{"formula": "Fm-3m NaBr(110) on Pnma SnSe(100)", "xc": "r2SCAN+rVV10 with HSE06 band edges", "VBO (film relative to the substrate) [eV]": -2.14, "CBO (film relative to the substrate) [eV]": 2.21}
{"formula": "GaN (100) [F-43m] on ScAlN2 (010) [Pmc2_1] [wurtzite (10-10)]", "xc": "r2SCAN+rVV10 with HSE06 band edges", "VBO (film relative to the substrate) [eV]": 0.751, "CBO (film relative to the substrate) [eV]": -0.455}
{"formula": "Lu2SiO5 (20-1) [C2/c] on a CuGaS2 (110) [I-42d] substrate", "xc": "r2SCAN+rVV10", "separation work [J/m²]": 0.874, "closest atomic contact across the interface [Å]": 1.84, "interfacial dipole [eV]": -1.27}
{"formula": "PtZr on amorphous Al2O3", "xc": "r²SCAN", "remark": "a learned potential made the glass", "work function Φ of the detached electrode [eV]": 3.36, "rigid work of separation [J/m²]": 2.88}
{"formula": "NbW9", "sg": "No. 166", "xc": "r²SCAN", "bulk modulus [GPa]": 304}
{"formula": "P-3m1 MgO2H2(0001) on F-43m GaN(110), fit 3", "xc": "r2SCAN+rVV10", "separation work [J/m²]": 0.835, "closest atomic contact across the interface [Å]": 1.52, "interfacial dipole [eV]": -3.10}
{"formula": "LaNbO4 (110) [C2/c] on a MgCN2 (01-12) [R-3m] substrate", "xc": "r2SCAN+rVV10", "separation work [J/m²]": 0.608, "closest atomic contact across the interface [Å]": 2.03, "interfacial dipole [eV]": -0.498}
{"formula": "ZnF2 (110) [P4_2/mnm] on a ZnTe (110) [F-43m] substrate", "xc": "r2SCAN+rVV10", "separation work [J/m²]": 0.286, "closest atomic contact across the interface [Å]": 2.14, "interfacial dipole [eV]": 0.526}
{"formula": "MgAl2S4 on SnSe2", "xc": "r2SCAN+rVV10 with HSE06 band edges", "remark": "this method failed a lab check: barrier for holes", "VBO (bottom layer relative to the top layer) [eV]": -0.561}
{"formula": "ZrO2 (100) [P4_2/nmc] on a TiO2 (110) [P4_2/mnm] substrate", "xc": "r2SCAN+rVV10", "separation work [J/m²]": 1.36, "closest atomic contact across the interface [Å]": 1.74, "interfacial dipole [eV]": -1.62}
{"formula": "LuIr3Ga2", "sg": "No. 191", "case": "(11-21) surface", "xc": "GGA-PBEsol", "vacuum work function [eV]": 4.64}
{"formula": "AlN (10-10) [P6_3mc] on a LaCuO2 (01-12) [R-3m] substrate", "xc": "r2SCAN+rVV10", "separation work [J/m²]": 1.63, "closest atomic contact across the interface [Å]": 1.79, "interfacial dipole [eV]": 1.21}
{"formula": "Cd0.6875Zn0.3125Se/Mg0.5Zn0.5Te heterojunction, strained to CdSe (001)", "xc": "HSE06 + SOC", "CBO (second layer relative to the first layer) [eV]": 1.42, "VBO (first layer relative to the second layer) [eV]": -0.454, "calculated E_g(first layer) [eV]": 1.46, "calculated E_g(second layer) [eV]": 2.42}
{"formula": "Mo (110) on top of Ta-terminated TaN (10−12) (tungsten carbide structure)", "xc": "r2SCAN+rVV10", "ideal work of separation (W_sep) [J/m²]": 4.57, "work of adhesion (limited to the metal's work of cohesion) [J/m²]": 4.57, "equilibrium wetting angle θ_eq [deg]": 69.2, "film–substrate separation [Å]": 2.08}
{"formula": "Os (10-10) [P6_3/mmc] on a ZrNi3 (10-10) [P6_3/mmc] substrate", "xc": "r2SCAN+rVV10", "separation work [J/m²]": 6.23, "closest atomic contact across the interface [Å]": 2.59, "work function of the film minus that of the substrate [eV]": 0.407}
{"formula": "TiO2 (112) [I4_1/amd] on La3TaO7 (100) [Cmcm]", "xc": "r2SCAN+rVV10 with HSE06 band edges", "VBO (film relative to the substrate) [eV]": -2.82, "CBO (film relative to the substrate) [eV]": -4.15}